{"compound": "Ga4TeSe3", "space_group": "P3m1, No. 156", "system": "Br replacing Se (Br_Se) (site 2 of 3), 1 in 12", "method": "DFT-LDA", "remark": "doubtful: it includes the strain energy of another functional's geometry", "substitution energy E_sub [eV]": 0.4}
{"compound": "alpha-titanium", "space_group": "P63/mmc, No. 194", "system": "Ta on a lattice site (Ta_Ti), 1 in 36", "method": "PET-OMat-S (machine-learned potential)", "substitution energy E_sub [eV]": 0.3}
{"compound": "A15 triniobium aluminide", "system": "Sn replacing Al (Sn_Al), 1 in 8", "method": "DFT (PBEsol)", "substitution energy E_sub [eV]": -0.1}
{"compound": "Sc3BIn", "space_group": "R-3m", "system": "Ga substituting for B, 1 in 7", "method": "MACE-MPA-0 (machine-learned potential)", "substitution energy E_sub [eV]": 1.5}